Simulation summary

When the reaction Hf-O + CH3OH → Hf-OCH3 + H-O of one molecule with one Hf-O bond in non-crystalline HfO2 (at one 2.17 Å bond picked as typical, with the attacked Hf bonded to 7 O, and the leaving O to 4 Hf at angles of 101°, 106° and 130° to the bond) is calculated with r²SCAN on r²SCAN+rVV10 geometries (remark: not checked against measurements; a learned potential made the glass; other bonds change too; the search is unsure in glasses with a metal), the energy of the molecular precursor state relative to the gas-phase molecule plus the empty glass is 2.82 eV. We ran PBE0-D3(BJ) on r²SCAN+rVV10 geometries on the reaction Si-N + H2O → Si-OH + H-N of one molecule with one Si-N bond in amorphous SiOCN network in which 11% of the atoms are hydrogen (simulation cell Si40O40N18C10H14) (at one 1.73 Å bond picked for a low transition state, with the attacked Si bonded to 2 O, 1 N and 1 C, and the leaving N to 3 Si at angles of 107° and 135° to the bond) (remark: not checked against measurements; the glass is a bond-switching model) and found that its energy of the molecular precursor state relative to the gas-phase molecule plus the empty glass is -0.45 eV. We ran r²SCAN+rVV10 on the reaction Ta-O + H2O → Ta-OH + H-O of one molecule with one Ta-O bond in non-crystalline Ta2O5 (at one 1.85 Å bond picked for a low transition state, with the attacked Ta bonded to 5 O, and the leaving O to 2 Ta at an angle of 134° to the bond) (remark: not checked against measurements; a learned potential made the glass; other bonds change too; the search is unsure in glasses with a metal) and found that its energy of the molecular precursor state relative to the gas-phase molecule plus the empty glass is -1.07 eV. We ran rev-vdW-DF2 on r²SCAN+rVV10 geometries on the reaction Al-O + H2S → Al-SH + H-O of one molecule with one Al-O bond in non-crystalline Al2O3 (at one 1.77 Å bond picked for a low transition state, with the attacked Al bonded to 4 O, and the leaving O to 3 Al at angles of 91° and 138° to the bond) (remark: not checked against measurements; a learned potential made the glass; the search is unsure in glasses with a metal) and found that its energy of the molecular precursor state relative to the gas-phase molecule plus the empty glass is 0.62 eV. When the reaction Si-N + HF → Si-F + H-N of one molecule with one Si-N bond in non-crystalline Si4O5N2 (at one 1.84 Å bond picked for a low product, with the attacked Si bonded to 3 O and 1 N, and the leaving N to 3 Si at angles of 110° and 142° to the bond) is calculated with r²SCAN on r²SCAN+rVV10 geometries (remark: not checked against measurements; a learned potential made the glass), the energy of the molecular precursor state relative to the gas-phase molecule plus the empty glass is 0.03 eV. When the reaction Si-C + H2S → Si-SH + H-C of one molecule with one Si-C bond in hydrogenated amorphous silicon carbonitride (SiCN:H) with 39% H (modelled as Si36N22C28H54) (at one 1.89 Å bond picked for a low transition state and for a low product, with the attacked Si bonded to 1 H, 1 N and 2 C, and the leaving C to 1 H and 3 Si at angles of 90°, 110° and 146° to the bond) is calculated with r²SCAN on r²SCAN+rVV10 geometries (remark: not checked against measurements; the glass is a bond-switching model), the energy of the molecular precursor state relative to the gas-phase molecule plus the empty glass is -0.19 eV. We ran rev-vdW-DF2 on r²SCAN+rVV10 geometries on the reaction Si-N + H2O → Si-OH + H-N of one molecule with one Si-N bond in non-crystalline Si2N2O (at one 1.75 Å bond picked as typical, with the attacked Si bonded to 4 N, and the leaving N to 3 Si at angles of 109° and 121° to the bond) (remark: not checked against measurements; a learned potential made the glass) and found that its energy of the molecular precursor state relative to the gas-phase molecule plus the empty glass is -0.23 eV. When the reaction Si-CH3 + HBr → Si-Br + CH4 of one molecule with one Si-CH3 bond in carbon-doped oxide (SiCOH) with two CH3 for every three Si (amorphous Si27C18O45H54 model) (at one 1.83 Å bond picked as typical, with the attacked Si bonded to 3 O and 1 C, and the leaving C to 3 H and 1 Si at angles of 109°, 110° and 113° to the bond) is calculated with r²SCAN on r²SCAN+rVV10 geometries (remark: not checked against measurements; the glass is a bond-switching model), the energy of the molecular precursor state relative to the gas-phase molecule plus the empty glass is -0.20 eV. We ran rev-vdW-DF2 on r²SCAN+rVV10 geometries on the reaction Si-N + NH3 → Si-NH2 + H-N of one molecule with one Si-N bond in amorphous SiBCN with 8% H (modelled as Si28B24N54C8H10) (at one 1.75 Å bond picked as typical, with the attacked Si bonded to 4 N, and the leaving N to 3 Si at angles of 99° and 125° to the bond) (remark: not checked against measurements; the glass is a bond-switching model; this glass's gap and easiest reactions may be those of defects) and found that its energy of the molecular precursor state relative to the gas-phase molecule plus the empty glass is -0.64 eV. We ran rev-vdW-DF2 on r²SCAN+rVV10 geometries on the reaction Si-Si + HF → Si-F + H-Si of one molecule with one Si-Si bond in non-crystalline SiOₓ of composition x = 1.75 (Si40O70 cell) (at one 2.38 Å bond picked as typical, with the attacked Si bonded to 3 O and 1 Si, and the leaving Si to 3 O and 1 Si at angles of 109°, 110° and 117° to the bond) (remark: not checked against measurements; the glass is a bond-switching model) and found that its energy of the molecular precursor state relative to the gas-phase molecule plus the empty glass is -0.32 eV. When the reaction B-O + H2O → B-OH + H-O of one molecule with one B-O bond in borosilicate glass with an atomic ratio B:Si = 4:15 (modeled as Si30B8O72) (at one 1.37 Å bond picked as typical, with the attacked B bonded to 3 O, and the leaving O to 1 B and 1 Si at an angle of 130° to the bond) is calculated with PBE0-D3(BJ) on r²SCAN+rVV10 geometries (remark: not checked against measurements; the glass is a bond-switching model; other bonds change too), the energy of the molecular precursor state relative to the gas-phase molecule plus the empty glass is -0.48 eV. We ran rev-vdW-DF2 on r²SCAN+rVV10 geometries on the reaction Si-C + NH3 → Si-NH2 + H-C of one molecule with one Si-C bond in amorphous hydrogenated silicon carbide (a-SiC:H) containing 42 at.% hydrogen (Si40C44H60 model) (at one 1.9 Å bond picked as typical, with the attacked Si bonded to 4 C, and the leaving C to 2 H and 2 Si at angles of 106°, 108° and 109° to the bond) (remark: not checked against measurements; the glass is a bond-switching model) and found that its energy of the molecular precursor state relative to the gas-phase molecule plus the empty glass is 0.08 eV. When the reaction Si-O + HCl → Si-Cl + H-O of one molecule with one Si-O bond in phosphosilicate glass (P/Si molar ratio 0.125, simulated as Si32P4O74) (at one 1.61 Å bond picked as typical, with the attacked Si bonded to 4 O, and the leaving O to 2 Si at an angle of 158° to the bond) is calculated with PBE0-D3(BJ) on r²SCAN+rVV10 geometries (remark: not checked against measurements; the glass is a bond-switching model), the energy of the molecular precursor state relative to the gas-phase molecule plus the empty glass is -0.30 eV. We ran rev-vdW-DF2 on r²SCAN+rVV10 geometries on the reaction Si-O + HCl → Si-Cl + H-O of one molecule with one Si-O bond in fluorosilicate glass (SiOF) with 7% F (modelled as Si36F8O68) (at one 1.6 Å bond picked as typical, with the attacked Si bonded to 3 O and 1 F, and the leaving O to 2 Si at an angle of 136° to the bond) (remark: not checked against measurements; the glass is a bond-switching model) and found that its energy of the molecular precursor state relative to the gas-phase molecule plus the empty glass is 0.93 eV. When the reaction Si-O + H2 → Si-H + H-O of one molecule with one Si-O bond in organosilicate glass (SiCOH) with one methyl group to each Si (modelled as Si22C22O33H66) (at one 1.64 Å bond picked as typical, with the attacked Si bonded to 2 O and 2 C, and the leaving O to 2 Si at an angle of 149° to the bond) is calculated with r²SCAN+rVV10 (remark: not checked against measurements; the glass is a bond-switching model), the energy of the molecular precursor state relative to the gas-phase molecule plus the empty glass is 0.03 eV. We ran rev-vdW-DF2 on r²SCAN+rVV10 geometries on the reaction Si-OH + NH3 → Si-NH2 + H2O of one molecule with one Si-OH bond in SiO2 glass with six Si atoms per OH group (represented by Si36O75H6) (at one 1.61 Å bond picked as typical, with the attacked Si bonded to 4 O, and the leaving O to 1 H and 1 Si at an angle of 125° to the bond) (remark: not checked against measurements; the glass is a bond-switching model) and found that its energy of the molecular precursor state relative to the gas-phase molecule plus the empty glass is -0.15 eV. We ran rev-vdW-DF2 on r²SCAN+rVV10 geometries on the reaction Si-H + H2S → Si-SH + H2 of one molecule with one Si-H bond in a-SiN:H ([H] = 20 at.%, cell composition Si44N62H26) (at one 1.48 Å bond picked for a low transition state, with the attacked Si bonded to 1 H and 3 N, and the leaving H to 1 Si) (remark: not checked against measurements; the glass is a bond-switching model) and found that its energy of the molecular precursor state relative to the gas-phase molecule plus the empty glass is -0.80 eV. We ran PBE0-D3(BJ) on r²SCAN+rVV10 geometries on the reaction Ti-O + NH3 → Ti-NH2 + H-O of one molecule with one Ti-O bond in non-crystalline TiO2 (at one 1.78 Å bond picked for a low transition state, with the attacked Ti bonded to 5 O, and the leaving O to 2 Ti at an angle of 131° to the bond) (remark: not checked against measurements; a learned potential made the glass; the search is unsure in glasses with a metal) and found that its energy of the molecular precursor state relative to the gas-phase molecule plus the empty glass is -0.58 eV. When the reaction Si-N + NH3 → Si-NH2 + H-N of one molecule with one Si-N bond in Si46N32C26H28 model of a-SiCN:H at 21 at% H (at one 1.73 Å bond picked as typical, with the attacked Si bonded to 1 H, 2 N and 1 C, and the leaving N to 3 Si at angles of 123° and 126° to the bond) is calculated with PBE0-D3(BJ) on r²SCAN+rVV10 geometries (remark: not checked against measurements; the glass is a bond-switching model; other bonds change too; this glass's gap and easiest reactions may be those of defects), the energy of the molecular precursor state relative to the gas-phase molecule plus the empty glass is 1.58 eV. We ran r²SCAN+rVV10 on the reaction Al-O + H2O → Al-OH + H-O of one molecule with one Al-O bond in amorphous Al2SiO5 (at one 1.81 Å bond picked as typical, with the attacked Al bonded to 4 O, and the leaving O to 3 Al at angles of 110° and 115° to the bond) (remark: not checked against measurements; a learned potential made the glass; other bonds change too; the search is unsure in glasses with a metal) and found that its energy of the molecular precursor state relative to the gas-phase molecule plus the empty glass is -0.54 eV. When the reaction Sc-O + H2O → Sc-OH + H-O of one molecule with one Sc-O bond in amorphous Sc2O3 (at one 2.02 Å bond picked for a low transition state, with the attacked Sc bonded to 6 O, and the leaving O to 3 Sc at angles of 98° and 123° to the bond) is calculated with PBE0-D3(BJ) on r²SCAN+rVV10 geometries (remark: not checked against measurements; a learned potential made the glass; other bonds change too; the search is unsure in glasses with a metal), the energy of the molecular precursor state relative to the gas-phase molecule plus the empty glass is -0.11 eV. When the reaction Si-O + CH3OH → Si-OCH3 + H-O of one molecule with one Si-O bond in non-crystalline SiO2 (at one 1.61 Å bond picked as typical, with the attacked Si bonded to 4 O, and the leaving O to 2 Si at an angle of 158° to the bond) is calculated with rev-vdW-DF2 on r²SCAN+rVV10 geometries (remark: not checked against measurements; a learned potential made the glass), the energy of the molecular precursor state relative to the gas-phase molecule plus the empty glass is -0.18 eV. When the reaction Si-N + H2O → Si-OH + H-N of one molecule with one Si-N bond in amorphous hydrogenated silicon-rich nitride (SiN:H) with 13 atomic percent hydrogen (simulation cell Si52N56H16) (at one 1.73 Å bond picked as typical, with the attacked Si bonded to 1 H, 2 N and 1 Si, and the leaving N to 3 Si at angles of 108° and 127° to the bond) is calculated with r²SCAN on r²SCAN+rVV10 geometries (remark: not checked against measurements; the glass is a bond-switching model; other bonds change too), the energy of the molecular precursor state relative to the gas-phase molecule plus the empty glass is -0.40 eV. When the reaction Si-C + NH3 → Si-NH2 + H-C of one molecule with one Si-C bond in OSG (SiCOH) with a Si-CH2-Si to Si-O-Si ratio of 1:3 (Si32C16O48H32 cell) (at one 1.84 Å bond picked for a low product, with the attacked Si bonded to 3 O and 1 C, and the leaving C to 2 H and 2 Si at angles of 106°, 111° and 117° to the bond) is calculated with r²SCAN on r²SCAN+rVV10 geometries (remark: not checked against measurements; the glass is a bond-switching model), the energy of the molecular precursor state relative to the gas-phase molecule plus the empty glass is -0.26 eV. When the reaction B-N + HF → B-F + H-N of one molecule with one B-N bond in sp²-bonded amorphous BN (at one 1.48 Å bond picked for a low transition state, with the attacked B bonded to 3 N, and the leaving N to 3 B at angles of 102° and 143° to the bond) is calculated with rev-vdW-DF2 on r²SCAN+rVV10 geometries (remark: not checked against measurements; the glass is a bond-switching model), the energy of the molecular precursor state relative to the gas-phase molecule plus the empty glass is -0.51 eV. We ran r²SCAN on r²SCAN+rVV10 geometries on the reaction Zr-O + NH3 → Zr-NH2 + H-O of one molecule with one Zr-O bond in non-crystalline ZrO2 (at one 2.18 Å bond picked for a low product, with the attacked Zr bonded to 6 O, and the leaving O to 4 Zr at angles of 100°, 103° and 106° to the bond) (remark: not checked against measurements; a learned potential made the glass; other bonds change too; the search is unsure in glasses with a metal) and found that its energy of the molecular precursor state relative to the gas-phase molecule plus the empty glass is 0.23 eV. When the reaction P-O + NH3 → P-NH2 + H-O of one molecule with one P-O bond in Si28B6P4O75 model of BPSG with three B and two P for every 14 Si (at one 1.57 Å bond picked as typical, with the attacked P bonded to 4 O, and the leaving O to 1 P and 1 Si at an angle of 138° to the bond) is calculated with rev-vdW-DF2 on r²SCAN+rVV10 geometries (remark: not checked against measurements; the glass is a bond-switching model; other bonds change too), the energy of the molecular precursor state relative to the gas-phase molecule plus the empty glass is -0.38 eV. When the reaction Si-Si + NH3 → Si-NH2 + H-Si of one molecule with one Si-Si bond in hydrogenated amorphous silicon, with 10% H (modelled as H12Si108) (at one 2.33 Å bond picked as typical, with the attacked Si bonded to 4 Si, and the leaving Si to 4 Si at angles of 98°, 99° and 102° to the bond) is calculated with r²SCAN+rVV10 (remark: not checked against measurements; a learned potential made the glass; some cells of the glass have a lower form), the energy of the molecular precursor state relative to the gas-phase molecule plus the empty glass is -0.13 eV. When the reaction Ge-O + H2O → Ge-OH + H-O of one molecule with one Ge-O bond in non-crystalline GeO2 (at one 1.75 Å bond picked as typical, with the attacked Ge bonded to 4 O, and the leaving O to 2 Ge at an angle of 122° to the bond) is calculated with r²SCAN on r²SCAN+rVV10 geometries (remark: not checked against measurements; a learned potential made the glass; other bonds change too), the energy of the molecular precursor state relative to the gas-phase molecule plus the empty glass is -0.38 eV.